Simulation summary

HISS run on Zn_Al near the a-Al2O3/a-InGa3Zn2O8 interface, 4-coordinated site (all O) in amorphous Al2O3, 0.2 Å away from interface 2 (remark: one site in one model; a metastable level in HSE06; the same calculation in HSE06 missed its lab check) finished: (0/-1) charge transition level above the VBM of amorphous InGa3Zn2O8 = 1.83 eV